Simulation summary

Q: What does HSE06@PBE give for a (0001)-oriented Lu2O3 surface (P-3m1) (16.9 Å thick)?
A: The ionization potential is 7.93 eV.

Q: What does r2SCAN meta-GGA give for PbCd3Cs4Br12 (Im-3m)?
A: The volume is 35.9 Å³/atom.

Q: What does SCAN give for AlRe2B2 (Cmmm)?
A: The density of states within about 0.4 eV of the Fermi level is 0.275 states/eV per atom.

Task: estimate the HSE06 hybrid DFT result for a neutral Ga-site vacancy (site 1 of 2) in Al3Ga2InN6 (P1) (24-atom host supercell) (remark: doubtful).
Answer: computed widest gap near the Fermi level 0.726 eV

Task: estimate the DFT (PBE) result for a (101)-oriented SnHfO4 surface (I41/amd) (9.7 Å thick).
Answer: computed band gap 1.95 eV

Q: What does DFT (PBE) give for C substituting for N (site 2 of 8) in Si5GeN8 (Pm) (1 in 16)?
A: The net spin moment of the cell is 1 μB and the largest spin moment on one atom is 0.231 μB.

Task: estimate the optB86b-vdW result for S at the Bi position (site 2 of 2) in Bi3Ga4Sb (I4mm) (site fraction 1/12).
Answer: density of states within about 0.4 eV of the Fermi level 0.335 states/eV per atom

Task: estimate the r2SCAN meta-GGA result for a (001)-oriented rocksalt CsI surface (7.6 Å thick).
Answer: ionization potential 5.70 eV
Measurements on CsI (Pm-3m) find an ionisation energy of 6.4 eV (photoemission threshold).